Computed values

Compound, Space group, System, Method, Remark, Result
amorphous SiO2 with 4.1 OH per nm², -, "reaction O-H* + SiHCl3 → O-SiHCl2* + HCl, 1.45 nm² cell", optB88-vdW//r2SCAN+rVV10, r2SCAN+rVV10 missed its lab check on barriers; one patch of a glass that a learned potential made; the adsorbed and transition states count from slightly different forms of the surface; the reference surface relaxed to a lower form; the slab has a lower form, energy barrier with respect to the adsorbed state 0.92 eV
the aqueous cleavage of the Si-O bond of SiF3-OSi(OSiH3)3 (a cluster model of SiO2) by HF2⁻, -, "3 further explicit waters, etchant at 1 mol/L, associative path", ωB97M-V/SMD//B3LYP-D4, "this method missed its lab check; rough, as its top isn't a saddle", "contribution of the gas-phase electronic energy to Δ‡G at T = 25 °C -68.1 kJ/mol; ΔΔG‡_solv (continuum model, 25 °C) 30.1 kJ/mol; ΔZPE‡ at 25 °C 6.0 kJ/mol; thermal enthalpy correction to ΔG‡ (excluding ZPE) at 25 °C 0.6 kJ/mol; −TΔS‡ at 25 °C 55.5 kJ/mol"
CH3C(C)NC* fragmentation step giving CH3CC* + CN* on an Ni(111) slab, -, -, optB88-vdW//rev-vdW-DF2, not checked against measurements, "reaction energy relative to isolated adsorbed species, without coadsorbate interactions 0.11 eV"
the gas-phase dissociative ionization e⁻ + MoCpCl(CO)2 → MoCl(CO)2 + Cp⁺ + 2 e⁻, -, -, r2SCAN-D4//ωB97X-D3(BJ), not checked against measurements; a ground state's spin is unsure, thermodynamic threshold (T = 0 K) 12.07 eV
SiO2 layer on the (001) surface of silicon, -, O atom (bonded to 2 Si at 1.60 Å with an angle of 152°; 3.9 Å from the defect's centre; 2.6 Å into the amorphous SiO2 from the interface) at an O vacancy (charge 0; 3.9 Å into the amorphous SiO2 from the interface) in a stack, HSE06 ΔSCF, atoms' shifts narrowly missed their lab check; one small model of the interface, ΔE_B(O 1s) relative to the same atom in the defect-free system -0.10 eV
gas-phase dissociation SbCl2(NHMe)⁻ → SbCl2 + NHMe⁻, -, -, ωB97M-V//ωB97X-D3(BJ), not checked against measurements, dissociation energy at 0 K 3.78 eV
"P21/c HfO2 with 12.5% of the cations replaced by Y, charge-balanced by O vacancies at 3.12% site concentration", -, "fully relaxed, single Hf28Y4O62 SQS", LDA, -, mean static dielectric constant at fixed strain 17.2; minimum principal value of the static relative permittivity tensor at fixed strain 14.8; middle principal static relative permittivity at fixed strain 17.5; highest principal static relative permittivity at constant strain 19.2
fcc iridium, -, "diffusion of the Mn_{Ir}-V_{Ir} complex, path: the lowest for long-range travel", RPBE, -, migration energy 2.31 eV
gas-phase dissociation Mo(cod)(CO)2 → Mo(CO)2 + cod, -, "cod: 1,5-cyclooctadiene", B2GP-PLYP-D3(BJ)//ωB97X-D3(BJ), not checked against measurements; a ground state's spin is unsure, dissociation energy at 0 K 3.30 eV
gaseous GeF4(OMe2), -, name: (dimethyl ether)tetrafluorogermanium, ωB97X-D3(BJ), -, shortest Ge–F bond length (central atom to ligand) 1.716 Å; longest center-to-ligand Ge–F distance 1.723 Å; R_Ge–O 2.165 Å; smallest fluorine–germanium–fluorine angle 98 deg; maximum F–Ge–F valence angle 119 deg; minimum F-Ge-O angle 82 deg
gas-phase dissociative electron attachment e⁻ + SiH2(OMe)2 → SiH(OMe)2 + H⁻, -, -, PBE0-D3(BJ)//ωB97X-D3(BJ), not checked against measurements, thermodynamic threshold (T = 0 K) 3.23 eV
bare TiN(100), -, "reaction MoOCl4 → MoOCl3* + Cl* at a full inhibitor layer of butanethiol (bound by BuSH → C4H9S* + ½ H2; 5.6 per nm²), less one molecule per cell,, 1.78 nm² cell", optB88-vdW//r2SCAN+rVV10, "not checked against measurements; other bonds change too; the inhibitors move aside, over an unknown barrier; the reference layer relaxed to a lower form", energy of the adsorbed products relative to the separated reactants -1.74 eV
gaseous TaH2F2, -, name: difluorodihydridotantalum, r2SCAN-D4//ωB97X-D3(BJ), not checked against measurements, vertical ionization potential 8.35 eV; first adiabatic ionization energy 7.99 eV; VEA 0.19 eV
zinc-blende Si0.5Ge0.5, F-43m, "vanadium in an interstitial position, ordered phase of the alloy, minimum-energy defect configuration at each q", HSE06, the spin is unsure; not checked against measurements, "defect level E(+1/0) − E_v, hydrostatic strain with ΔV/V₀ = -1.5% 1.002 eV; defect level E(+1/0) − E_v, hydrostatic strain with ΔV/V₀ = +1.5% 1.101 eV; (+1/0) charge transition level above the VBM at -1% strain under uniaxial stress along [110], most favorable defect orientation 0.957 eV"
gas-phase reaction BCl2(NH2) → BCl(NH2) + Cl, -, -, a collision-limit estimate on PBE0-D3(BJ), not checked against measurements, "maximum possible log10 k∞ at 200 °C, k∞ in s⁻¹ -37.5; maximum possible log10 k∞ at 300 °C, k∞ in s⁻¹ -28.0; maximum possible log10 k∞ at 400 °C, k∞ in s⁻¹ -21.3"
an extra Al atom in amorphous AlN, -, "charge +1, Fermi level at mid-gap, mean over cells' lowest sites", PBEsol on r2SCAN geometries, not checked against measurements; a learned potential made the glass; an electronic state is unsure, incorporation energy with respect to bulk Al -0.16 eV; solution energy relative to an isolated Al atom -3.96 eV
isolated neutral Ar–Re diatomic system, -, "lowest-energy state found, with respect to the isolated atoms", scalar-relativistic CCSD(T), "not checked against measurements; lacks spin-orbit coupling, which matters here", interaction potential at an internuclear distance of 1 Å 142.7 eV; interaction potential at an internuclear distance of 1.1 Å 92.57 eV; interaction potential at an internuclear distance of 1.2 Å 61.34 eV; interaction potential at an internuclear distance of 1.3 Å 41.37 eV; interaction potential at an internuclear distance of 1.4 Å 28.04 eV; interaction potential at an internuclear distance of 1.5 Å 19.19 eV
CH-covered Mo/N-terminated β-Mo2N(001) surface, -, cell cross-section 1.08 nm^2, rev-vdW-DF2, the surface itself rearranges; lies above a mixture of thinner and denser layers in rev-vdW-DF2, electron work function at a surface coverage of 9.3 nm⁻² 3.89 eV; layer-averaged Bader charge of the adsorbates at a surface density of 9.3 nm⁻² -0.65 e
wurtzite-structure ZnO with 25% of its cation sites occupied by Ca, -, "(0001) thin film under -3% biaxial strain, one quasirandom Zn36Ca12O48 supercell", LDA, not checked against measurements, open-circuit longitudinal sound velocity along the c axis 6.50 km/s
3C-SiC (space group F-43m) with 0.926% of the Si atoms replaced by As (4.5×10²⁰ cm⁻³), -, "neutral dopants in a periodic supercell, undoped r2SCAN lattice parameters, without SOC", r2SCAN, not checked against measurements, "change in VBM energy due to doping, with the host atom cores as reference -0.015 eV; fraction of spectral weight preserved at the valence band edge 99 %; VBM weight on As 0.1 %; shift of the conduction band minimum on doping, referenced to the host atomic cores -0.023 eV; CBM spectral weight 100 %; fraction of the conduction band edge state on arsenic 1.3 %"
amorphous gallium zinc oxide with an atomic Ga:Zn ratio of 5:1, -, "O atom (neighbours Ga at 1.82 Å (which has 4 O), Ga at 1.85 Å (4 O), Zn at 2.05 Å (5 O)), defect-free quenched configuration #2", r2SCAN, not checked against measurements; a learned potential made the glass, initial-state ΔBE(O 1s) vs. the O mean in the defect-free film -0.07 eV
Si(100)-(2×1):H with one H bonded to each Si of every dimer, -, "band of the antisymmetric deformation of CH3 bonded to C (2 modes per cell) at the reacting site after the step Si-H* + Hf(NEtMe)4 → Si-NEtMe* + HfH(NEtMe)3, supercell cross-section 1.2 nm²", PBEsol, "not checked against measurements; the product may have lower forms; rough, from few k-points", sum of the two in-plane components of the infrared intensity per cell 1.3 km/mol
amorphous InGaZnO_x (In/Ga/Zn molar ratio 4/2/3), -, "O atom (bonded to 1 In, 1 Ga and 2 Zn; 3.99 Å from the defect) at an O vacancy holding one H (charge -1; as H on metal; the missing O was bonded to 3 In and 1 Zn; nearest metals In at 2.2 Å, In at 2.2 Å, Zn at 2.3 Å, In at 2.3 Å and Ga at 3.2 Å)", r2SCAN, "not checked against measurements; a learned potential made the glass; it may ionize in a larger cell; metals trap two of the electrons, and in HSE06 such forms are almost never as stable as charge +1; without the cell's charged background, about 0.2 eV higher per unit of positive charge; with the core hole its sign may differ", initial-state ΔBE(O 1s) vs. the O mean in the defect-free film 0.17 eV; defect-induced initial-state shift in the O 1s binding energy of the same atom -0.72 eV
gas-phase reaction Se(OMe)2 + NH3 → Se(NH2)(OMe) + MeOH, -, -, CCSD(T)//PBE0-D3(BJ), not checked against measurements; the barrier from the reactants' complex may be much higher, "enthalpy of activation at 298 K (one step, relative to separated reactants) 137.2 kJ/mol"
amorphous Si3N4 with 4.3 NH2 and 4.3 NH per nm², -, "reaction [C2H3O2]* + HfCp2Cl2 → Cl* + [C2H3O2]Hf(C5H5)2Cl (HfCp2Cl2 = dichlorobis(cyclopentadienyl)hafnium) at a full inhibitor layer of acetic acid (bound by AcOH + NH2* → C2H3O2* + NH3; 4.3 per nm²), less one molecule per cell,, 1.16 nm² cell, gas at 10 Pa", transition-state theory on rev-vdW-DF2//r2SCAN+rVV10, not checked against measurements; its edge-sharing tetrahedra may be unusually reactive; one patch of a glass that a learned potential made; the slab has a lower form; with estimated vibrations, "Arrhenius activation energy of the surface reaction starting from the adsorbed state at 250 °C 2.46 eV; log10 k_fwd (k_fwd in s⁻¹, adsorbed reactant) at 250 °C -12.3; log10 of the reverse rate constant in s⁻¹ at 250 °C -6.9; log10 of the reaction probability at 250 °C -22.1"
gaseous TaBr5, -, name: tantalum pentabromide, ωB97X-D3(BJ), -, stockholder (Hirshfeld) charge on Ta 0.48 e; least positive bromine partial atomic charge (Hirshfeld) -0.14 e; most positive bromine Hirshfeld atomic charge -0.07 e
"O atom transfer from adsorbed WOI to the Si-terminated (112) surface of tetragonal WSi2, leaving WI*", -, -, harmonic transition-state theory on rev-vdW-DF2, "this method missed its lab check on barriers; the surface itself rearranges; the saddle has no imaginary mode on a rigid slab; the barrier may be too low, as DFT didn't follow the whole path", "log10(k_rev/s⁻¹) at 300 °C, per site at unit coverages 3.3"
organosilicate glass (SiCOH) with one methyl group to three Si (modelled as Si30C10O55H30), -, one NH3 molecule, transition-state theory on r2SCAN on r2SCAN+rVV10 geometries, "not checked against measurements; the glass is a bond-switching model; uncertain by an order of magnitude or more; a real film may be far more permeable; in some cells what the saddle joins is unconfirmed, or a lower path may be missing, or the top is approximate, as no saddle converged", "dilute-gas permeability at 200 °C (log10 of the value in mol/(m s Pa), median of 5 cells) -20.4; dilute-gas permeability at 400 °C (log10 of the value in mol/(m s Pa), median of 5 cells) -18.6"
amorphous InGaZnO_x (In/Ga/Zn molar ratio 3/1/2), -, "Ga atom (bonded to 4 O; 3.41 Å from the defect) at an O vacancy holding one H (charge +1; as H on metal; the missing O was bonded to 2 In and 1 Ga; nearest metals Ga at 1.8 Å, In at 2.2 Å, In at 2.4 Å, Ga at 3.4 Å and Zn at 3.5 Å)", r2SCAN, "not checked against measurements; a learned potential made the glass; without the cell's charged background, about 0.2 eV higher per unit of positive charge; with the core hole its sign may differ", initial-state ΔBE(Ga 1s) vs. the Ga mean in the defect-free film -0.04 eV; defect-induced initial-state shift in the Ga 1s binding energy of the same atom 0.02 eV
saturated AlN(10-10) with one Al–NH2 bond per topmost Al and one N–H bond per topmost N, -, "band of the bend of NH bonded to three Al (the 2nd highest in wavenumber of 4 such; one mode per cell) at the reacting site after the step N-H* + SiMe3(NMe2) → N-SiMe3* + HNMe2, supercell cross-section 0.9 nm²", rev-vdW-DF2, the product may have lower forms, harmonic vibrational frequency 965 cm-1
the gas-phase dissociative electron attachment e⁻ + SnH2Ph → SnH2⁻ + Ph, -, -, ωB97M-V//ωB97X-D3(BJ), not checked against measurements, thermodynamic threshold (T = 0 K) 1.02 eV
β-gallia, C2/m, "vacancy-fluorine pair (VGa–FO), charge -1, spin 1/2, on the Ga site with 4 O at a mean 1.84 Å and the O site with 3 Ga at a mean 1.91 Å, about Cs symmetry, nucleus: F with 2 Ga at 1.95 to 1.96 Å, part of the defect, 6.31 Å from the atom with the most spin", HSE06, -, atomic spin population (Voronoi partitioning) 0.000 electrons